DFT results

At the DFT (LDA) level, YAu2 in I4/mmm shows a density of states within about 0.2 eV of the Fermi level of 0.351 states/eV per atom and a mean Fermi velocity of 6.711 10⁵ m/s.
At the r²SCAN+rVV10 level, trigonal S4 Se2 Ti1 V2 in P-3m1 shows a density of states within about 0.2 eV of the Fermi level of 0.360 states/eV per atom, a spin polarisation near the Fermi level of 70.55 % and a largest spin moment on one atom of 1.193 μB.
According to OFR2, tetragonal Al1 La2 Y1 in P4/mmm (lattice fixed to that of MgLa<sub>2</sub>Y) has a density of states within about 0.2 eV of the Fermi level of 1.528 states/eV per atom and a mean Fermi velocity of 2.578 10⁵ m/s.
According to DFT-r2SCAN, tetragonal Pd1 Zr2 in I4/mmm (lattice fixed to that of Ti<sub>2</sub>Pd) has a density of states within about 0.2 eV of the Fermi level of 0.546 states/eV per atom and a mean Fermi velocity of 4.954 10⁵ m/s.
At the DFT (LDA) level, orthorhombic Ba1 Tl2 in Imma shows a density of states within about 0.2 eV of the Fermi level of 0.287 states/eV per atom.
According to WC, HfVB2 in Amm2 has a density of states within about 0.2 eV of the Fermi level of 0.430 states/eV per atom and a mean Fermi velocity of 3.902 10⁵ m/s.
At the DFT (LDA) level, cubic Ag1 Ti3 in Pm-3n shows a density of states within about 0.2 eV of the Fermi level of 1.287 states/eV per atom.
At the DFT-r2SCAN level, tetragonal Al2 Co3 V1 in P4/mmm (uniaxial strain ε = -1.2% along [001]) shows a density of states within about 0.2 eV of the Fermi level of 0.536 states/eV per atom, a spin polarisation near the Fermi level of 78.16 %, a largest spin moment on one atom of 1.011 μB, an energy relative to the unstrained cell of 0.565 meV/atom and a uniaxial stress, positive in tension of -1.809 GPa.